Within RPBE//r2SCAN+rVV10, initially unpassivated platinum (111) surface with bromine adsorbed to an areal density of 3.7 atoms/nm² (cell area 0.80 nm²) (remark: r2SCAN+rVV10 missed its lab check on level shifts; r2SCAN+rVV10's magnetism here may be an artefact) is found to have a work function of 4.78 eV and a change in work function from the unmodified surface of -0.72 eV.